Au₅La₄Ca(101) (P4/mmm), t_film = 10.8 Å
functional: DFT (PBEsol)
surface energy: 1.1 J/m2

IrV₂C(11-20) (R3m), t_film = 5.6 Å
functional: HSEsol
remark: doubtful: it includes the strain energy of another functional's geometry
surface energy: 3.7 J/m2